Calculated properties

N12 run on In3Ga4P6As [Cm, no. 8], neutral As-on-Ga antisite (As_Ga) (site 4 of 4), calculated in a cell of 28 atoms finished: computed largest gap near E_F = 0.293 eV, computed energy gap between occupied and unoccupied states = 0.293 eV
DFT (PBEsol) run on Sc5ZrAu4 [P4/mmm] finished: average DOS within approximately ±0.2 eV of the Fermi level = 0.903 states/eV per atom, Hill-averaged shear modulus G_H = 42.91 GPa, VRH-averaged elastic modulus E = 113.0 GPa, elastic modulus C11 = 149.3 GPa, elastic modulus C12 = 78.20 GPa, elastic modulus C13 = 84.08 GPa
DFT (PBEsol) run on GdSiO [C2/m, no. 12], neutral vacant Si site (Va_Si), calculated in a cell of 24 atoms (remark: doubtful) finished: M_tot per cell = 0.580 Bohr magnetons, largest on-site spin moment = 6.824 Bohr magnetons
DFT (PBEsol) run on ZnGeO3 [Pnma], Ru substituting for Ge, 1 in 8 (remark: doubtful: two programs disagree under PBEsol) finished: largest on-site spin moment = 1.144 Bohr magnetons
r2SCAN meta-GGA run on Fe3Pt2 [I4/mmm, no. 139], (101) face, d_slab = 7.9 Å finished: mean nearest-neighbour (NN) spacing = 2.519 Å, film thickness (nucleus to nucleus) = 7.624 Å, shortest interatomic contact = 2.423 Å
r2SCAN meta-GGA run on AgBiSnS4 [Imma], Ti substituting for Sn, 1 in 4 finished: lattice parameter a = 7.658 Å, b lattice parameter = 7.899 Å, length of lattice vector c = 11.17 Å, mean dopant-site bond length (CN = 6) = 2.486 Å, change in cell volume per atom = -2.045 %
OFR2 run on Sr4PbS5 [I4/m], (110) surface, 13.3 Å film finished: valence band maximum below the vacuum level = 3.92 eV
r2SCAN meta-GGA run on IrPtSn4 [P4/mmm, no. 123] finished: average DOS within approximately ±0.2 eV of the Fermi level = 0.226 states/eV per atom
DFT (PBEsol) run on Co3PtNi2 [I4_1/amd, no. 141], (001) face, d_slab = 10.5 Å finished: surface formation energy = 2.88 J m⁻²
r²SCAN-L run on Ti2NbSn [Fm-3m, no. 225], neutral Ti-on-Sn antisite (Ti_Sn), calculated in a cell of 32 atoms finished: average DOS within approximately ±0.4 eV of the Fermi level = 0.968 states/eV per atom
PBEsol+DMFT run on MnRuCoSi [F-43m, no. 216] finished: maximum long-time d-shell magnetic moment in the paramagnetic phase = 3.336 Bohr magnetons, max. instantaneous d moment = 3.538 Bohr magnetons
WC run on KScTi2O6 [C2/c, no. 15], (001) face, d_slab = 11.7 Å finished: valence band maximum below the vacuum level = 5.82 eV